Q: What does DFT (r2SCAN) give for Sr₂Cu₂PuS₅ (space group C2/m, #12)?
A: The ΔHf is -1.66 eV per atom.

Task: estimate the DFT (r2SCAN) result for YbPd(CO₃)₂ (space group P1̄, #2).
Answer: average Bader charge of Yb 2.10 e, average Bader charge of Pd 0.81 e, average Bader charge of C 2.37 e and average Bader charge of O -1.27 e

Task: estimate the DFT (r2SCAN) result for RbKTiO₃ (space group P2₁/m, #11).
Answer: conduction-band density-of-states effective mass 3.1 m₀, Nc at room temperature 1.4e+20 per cm³, E_CB2 − E_CB1 0.59 eV, valence-band hole effective mass 3.1 m₀, hole density-of-states effective mass 7.4 m₀ and Nv at room temperature 5.1e+20 per cm³

Q: What does r2SCAN shifted to the HSE06 gap give for K₃PuF₆ (space group P2₁/c, #14)?
A: The refractive index along the b axis at 589 nm is 1.43, the principal refractive index at 589 nm (axis nearly normal to the ab plane) is 1.44 and the refractive index at 589 nm in a direction 7° from the a axis is 1.44.